{"compound": "Mg-Ti co-doped wurtzite AlN with 12.5% Mg and 12.5% Ti on the cation sites", "system": "fully relaxed, single Al₃₆Mg₆Ti₆N₄₈ SQS", "method": "LDA", "ε⊥^S (static, E ⊥ c)": 9.37, "clamped static relative permittivity along the c axis": 12.09}